First-principles data

Compound & System & Method & Remark & Result \\
\hline
AlHCl$_{2}$ on Mo(110) & - & rev-vdW-DF2 & this method missed its lab check; some starts fell apart, so it may be short-lived & ΔE$_{ads}$ (negative for stable adsorption) -2.60 eV; ΔE$_{f}$ (vs. Al(s), HCl(g), H$_{2}$(g)) -4.27 eV \\
HF on Cu(111) & - & rev-vdW-DF2 & this method missed its lab check & ΔE$_{ads}$ (negative for stable adsorption) -0.15 eV \\
Br$_{2}$ on the Si(100)-(2×1):Cl surface, one Cl on every dimer atom & non-dissociative adsorption, θ = 0.85 nm⁻² & rev-vdW-DF2//r2SCAN+rVV10 & not checked against measurements & binding energy to the surface (negative if bound) -0.18 eV \\
α-cristobalite SiO$_{2}$(101) (4.9 single silanols per nm²) with adsorbed GaF$_{3}$ & non-dissociative adsorption, θ = 0.61 nm⁻² & RPBE-D3//r2SCAN+rVV10 & the same calculation in r2SCAN+rVV10 missed its lab check & binding energy to the surface (negative if bound) -1.24 eV \\
hydroxylated α-Al$_{2}$O$_{3}$(0001) (15.3 bridging OH per nm²) with adsorbed SO$_{2}$Cl$_{2}$ & non-dissociative adsorption, θ = 0.73 nm⁻² & RPBE-D3//r2SCAN+rVV10 & not checked against measurements & binding energy to the surface (negative if bound) -0.50 eV \\
Si(nPr)Cl3 adsorbed on bare θ-TaN(0001), ending in Ta & non-dissociative adsorption, θ = 1.12 nm⁻² & r2SCAN+rVV10 & this method missed its lab check; the surface is metastable, as it has a lower form; at best metastable, as a reacted form is lower in r2SCAN+rVV10 & binding energy to the surface (negative if bound) -0.99 eV \\
PH$_{3}$ adsorbed on the Al-terminated θ-CuAl$_{2}$(001) surface & - & rev-vdW-DF2 & this method missed its lab check & ΔE$_{ads}$ (negative for stable adsorption) -0.52 eV \\
HfBr$_{4}$ on F- and NH-terminated β-Si$_{3}$N$_{4}$(0001) (6.0 and 6.0 per nm², respectively) & non-dissociative adsorption, θ = 0.67 nm⁻² & rev-vdW-DF2//r2SCAN+rVV10 & not checked against measurements & binding energy to the surface (negative if bound) -0.46 eV \\
SiHF3 adsorbed on Mo/Si-terminated tetragonal MoSi2(110) & - & r2SCAN+rVV10//rev-vdW-DF2 & the same calculation in rev-vdW-DF2 missed its lab check & ΔE$_{ads}$ (negative for stable adsorption) -1.20 eV; ΔE$_{f}$ (vs. HF(g), SiH$_{4}$(g), H$_{2}$(g)) -5.35 eV \\
Ru(EtCp)2 adsorbed on Ru(0001) precovered with 7.5 O per nm² & 1.59 nm² cell & optB88-vdW//rev-vdW-DF2 & the same calculation in rev-vdW-DF2 missed its lab check on clean surfaces & ΔE$_{ads}$ (negative for stable adsorption) -1.41 eV; change in adsorption energy relative to the clean surface (positive = weaker binding) 0.04 eV \\
AlCl3 adsorbed on bare NiSi(010), in the setting Pnma, whose b is the shortest axis & coverage 0.89 per nm², intact & rev-vdW-DF2 & not checked against measurements; may include a relaxation of the slab itself; the thin slab distorts; counts from the monomer, though the vapour can be largely dimers; the surface is metastable, as it has a lower form & binding energy to the surface (negative if bound) -1.96 eV \\
PH$_{3}$ adsorbed at the bare ($\bar{1}$11) face of monoclinic HfO$_{2}$ & non-dissociative adsorption, θ = 0.76 nm⁻² & r2SCAN+rVV10 & not checked against measurements & binding energy to the surface (negative if bound) -0.77 eV \\
TMA on the clean InP(110) surface & non-dissociative adsorption, θ = 0.68 nm⁻² & RPBE-D3//r2SCAN+rVV10 & the same calculation in r2SCAN+rVV10 missed its lab check; counts from the monomer, though the vapour can be largely dimers & binding energy to the surface (negative if bound) -1.12 eV \\
HfCp2Cl2 adsorbed on hydroxylated anatase TiO2(001), with 4.7 terminal OH per nm² & non-dissociative adsorption, θ = 0.78 nm⁻² & rev-vdW-DF2//r2SCAN+rVV10 & not checked against measurements; the real surface's reconstruction is left out & binding energy to the surface (negative if bound) -0.84 eV \\
Si$_{2}$H$_{6}$* on Si-terminated CoSi$_{2}$(111) precovered by CO* at 3.6 nm⁻² & slab cell with a surface area of 1.12 nm² & rev-vdW-DF2 & this method missed its lab check on clean surfaces & ΔE$_{ads}$ (negative for stable adsorption) -0.39 eV; change in adsorption energy relative to the clean surface (positive = weaker binding) -0.05 eV \\